CaMgZr2N4 (R-3m) by DD-r²SCANH with spin-orbit coupling => computed energy gap 1.83 eV
cubic double perovskite Ba2CaMoO6 by DD-r²SCANH with spin-orbit coupling => computed energy gap 4.27 eV
Ca1 In2 Te4 (I-42m) by HSE06 hybrid DFT => computed energy gap 1.53 eV
F3 K1 Tl2 (I4/mmm) by r²SCAN+rVV10 => computed energy gap 3.00 eV
Na4 O3 (P2/m) by HSE06 hybrid DFT => computed energy gap 3.19 eV
Al2 Li2 S6 Si1 (Cc) by HSE06 hybrid DFT => computed energy gap 4.48 eV
PbGeTeO6 (P312) by HSE06 hybrid DFT => computed energy gap 3.67 eV
Ba2 H3 N1 O6 (P-62m) by G0W0 with spin-orbit coupling => computed energy gap 6.49 eV
Hg1 K2 Se4 Sn1 (I-42m), start: r²SCAN by GW (G0W0 from r²SCAN) => computed energy gap 2.87 eV [measured: Hg1 K2 Se4 Sn1 (tetragonal): band gap 2.01 eV]
Pt1 Rb2 Se2 (Immm) by HSE06 hybrid DFT => computed energy gap 2.06 eV
H6 K2 Si1 (P63mc) by r2SCAN meta-GGA => computed energy gap 2.49 eV
Br1 O2 Ta1 (Cmcm) by GW (G0W0 from r²SCAN) => computed energy gap 3.63 eV
N1 O2 (P63mc) by r²SCAN+D4 => computed energy gap 1.12 eV
KAgTe2 (P4/mbm) by HSE06 hybrid DFT => computed energy gap 0.50 eV
Ca8 Co1 Cu7 Sn8 (P3m1) by r2SCAN meta-GGA => computed energy gap 0.00 eV
Cu2HgSe2 (P-4m2) by HSE06 hybrid DFT => computed energy gap 0.00 eV